Compound  Space group  Theory  Result
ScPtB4  Pbam  r2SCAN meta-GGA  total DOS at the Fermi energy calculated with SOC 0.28 per eV per atom; cohesive energy with SOC 6.13 eV/atom
GeMnPt  P-6m2  r2SCAN meta-GGA  total DOS at the Fermi energy calculated with SOC 0.32 per eV per atom
Pt2RuV2  C2/m  r2SCAN meta-GGA  total DOS at the Fermi energy calculated with SOC 0.72 per eV per atom; cohesive energy with SOC 5.58 eV/atom
Cu2Na2Te4U  C2/m  r2SCAN+rVV10  total DOS at the Fermi energy calculated with SOC 0.29 per eV per atom
Mo6Nb5Ta  Immm  r2SCAN meta-GGA  total DOS at the Fermi energy calculated with SOC 0.56 per eV per atom
AgInPdPt  Pmmm  r2SCAN meta-GGA  total DOS at the Fermi energy calculated with SOC 0.22 per eV per atom
Ag2CuSn  F-43m  r2SCAN meta-GGA  total DOS at the Fermi energy calculated with SOC 0.22 per eV per atom
AuGa5Sr2  Cmcm  r2SCAN meta-GGA  total DOS at the Fermi energy calculated with SOC 0.36 per eV per atom